DFT (PBEsol) predicts that Pb2SnZr3O9 (P4/mmm) has a volume of 14 Å³ per atom.
SG4 predicts that LaSc2Si4 (Immm) (-1.5% (001) biaxial strain) has a density of states within about 0.2 eV of the Fermi level of 0.424 states/eV per atom, an energy relative to the unstrained cell of 6.600 meV/atom and a mean in-plane stress, positive in tension of -3.730 GPa.
r2SCAN meta-GGA predicts that AgLaN (P4/nmm) has a volume of 23 Å³ per atom.
DFT (PBEsol) predicts that CuHfTi (P4/nmm) (biaxially strained by +1.5% in the (110) plane, cell otherwise fixed) has a calculated band gap of 0.0 eV.
mBEEF gives CCuNS (P6_3mc) (remark: doubtful) a mean electron effective mass of 0.88 electron masses.
DFT (PBEsol) gives AgLiSc2Te4 (Ima2) a volume of 26 Å³ per atom.
r2SCAN meta-GGA predicts that AlLaSeTe (Pm) has a volume of 28 Å³ per atom.
r2SCAN meta-GGA gives Sb4Si3 (P-43m) a density of 4.817 g/cm³, a mean distance to the nearest neighbour of 2.631 Å, a lattice constant a of 5.818 Å and a mean distance from the Sb site to its 3 nearest neighbours of 2.631 Å.